[HSE] interstitial oxygen in low-density amorphous InGaZnO4 (5.53 g/cm³), at a site where it rests at charge 0 as a peroxide ion, with O bonded to Ga at 1.87 Å, Zn at 1.95 Å, and O bonded to Zn at 1.96 Å, Zn at 2.19 Å (remark: a learned potential made the glass; not checked against measurements, and a related check on crystals missed; a single hole may be bound too weakly; one site in one model; includes a lasting rearrangement of the glass): acceptor level (0/1-) below Ec = 1.17 eV, acceptor ionization energy (0/1-) = 1.44 eV